First-principles data

According to PBE, Heusler LiAg2In (Fm-3m) (+1% uniaxial strain along [111]) has a N(E) within ~0.2 eV of E$_{F}$ of 0.290 states/eV per atom, an average electron speed at the Fermi level of 12.09 10⁵ m/s, a strain energy per atom of 0.537 meV per atom and a σ (uniaxial, tension positive) of 0.970 GPa.

According to PBE+D3(BJ), Cd$_{2}$HgBr$_{3}$I$_{3}$ (I$\bar{4}$m2) (remark: doubtful) has a N(E) within ~0.2 eV of E$_{F}$ of 0.050 states/eV per atom.

At the AM05 level, gold shows a N(E) within ~0.2 eV of E$_{F}$ of 0.283 states/eV per atom, an average electron speed at the Fermi level of 13.40 10⁵ m/s, a Hill-averaged shear modulus G$_{H}$ of 25.01 GPa, a Young's modulus (Voigt–Reuss–Hill average) of 71.58 GPa, a C11 of 191.5 GPa and a C12 of 163.8 GPa. In experiments on Au (Fm-3m), the shear modulus is 27.9 GPa (fcc), the Young's modulus is 77 GPa (298 K, commercial purity), the C11 is 192.3 GPa (fcc, 298 K) and the C12 is 163.8 GPa (fcc, single crystal, 298 K, adiabatic).

According to PBE, AlCu (Pm$\bar{3}$m) (starting from the P4/mmm structure) has a N(E) within ~0.2 eV of E$_{F}$ of 0.347 states/eV per atom, an average electron speed at the Fermi level of 9.032 10⁵ m/s and a ΔE relative to the CsCl-type structure of 0.00 meV per atom.